DFT results

crystal & symmetry & functional & result \\
\hline
Fe6Co & #12 & r2SCAN & DOS at E_F 0.55 per eV per atom \\
ScSbS3 & #11 & r²SCAN+rVV10 & elastic stiffness constant C11 96.2 GPa; elastic stiffness constant C12 29.1 GPa; elastic stiffness constant C13 19.8 GPa; elastic stiffness constant C22 101 GPa; elastic stiffness constant C23 18.1 GPa; elastic stiffness constant C33 36.7 GPa \\
YSeF & #166 & r2SCAN & energy spacing of the two uppermost valence bands 0.00 eV \\
TaMn2Pt8 & #12 & r2SCAN & number of 5d electrons per tantalum atom in filled states 3.8; normalized first moment of the occupied Ta 5d projected density of states about E_F -3.82 eV; number of 3d electrons per manganese atom in filled states 5.5; normalized first moment of the occupied Mn 3d projected density of states about E_F -3.10 eV; number of 5d electrons per platinum atom in filled states 9.0; normalized first moment of the occupied Pt 5d projected density of states about E_F -3.58 eV \\
PbTaSbO6 & #163 & r2SCAN & energy spacing of the two uppermost valence bands 1.17 eV \\
CrF3 & P4/mbm & r²SCAN+U shifted to the HSE06 gap & lowest photon energy with direct absorption coefficient α_dir ≥ 1 μm⁻¹ 5.42 eV; calculated E_onset − E_g 0.35 eV; lowest photon energy with direct absorption coefficient α_dir ≥ 10 μm⁻¹ 6.83 eV; direct absorption coefficient at 589 nm 0.00 per μm; theoretical maximum power conversion efficiency of a 0.5 μm thick solar cell from direct absorption 0.0 % \\
NaBi3O4At2 & #38 & HSE06 & calculated bandgap energy 1.81 eV \\
La8As3Se4 & C2/m & r²SCAN+rVV10 & mean atomic volume 30.2 Å^3/atom \\
Tl2TbYS4 & #10 & r²SCAN+rVV10 & m_e* 1.00 m_0 \\
Sr2AgAl3 & #8 & r2SCAN & mean Bader basin volume V_Bader of Sr 20.3 Å3; mean Bader basin volume V_Bader of Ag 31.3 Å3; mean Bader basin volume V_Bader of Al 26.6 Å3 \\
MoMnP & #189 & r2SCAN & E_form -0.49 eV/atom \\
Ca2Rh2Zn3Ga & #8 & r2SCAN & ε″ (interband, 0.5 eV) 67; ε″ (interband, 0.75 eV) 55; ε″ (interband, 1 eV) 43; ε″ (interband, 1.25 eV) 33; ε″ (interband, 1.5 eV) 25; ε″ (interband, 2 eV) 17 \\